DFT results

Q: What does MACE-MPA-0 (machine-learned potential) give for a (0 0 1)-oriented surface of V-W compound VW2 [Fmmm, No. 69] (13.0 Å thick)?
A: The surface energy is 3.36 J/m².

Task: estimate the DFT-PBEsol result for a (11-20)-oriented surface of Ru-Rh compound RuRh [R-3m, No. 166] (6.7 Å thick).
Answer: surface energy 3.10 J/m²